Computed values

Calculations on BaMgB2O5 (C2) with PBEsol+D3(BJ) yield a computed band gap of 4.30 eV.